Simulation summary

* beta-tungsten monoboride: r²SCAN formation energy -0.36 eV per atom [experimental value: WB (tetragonal, I41/amd): formation enthalpy -66.1 kJ/mol (298 K)]
* La5Au2Bi3Sb2 [P-3m1]: HSE06 calculated band gap 0.00 eV